CaTe₂U (space group P4/mmm)
functional: DFT-PBE
D_calc: 7.91 g cm⁻³
cohesive energy Ec: 4.10 eV per atom
Fermi-level density of states: 1.857 per eV per atom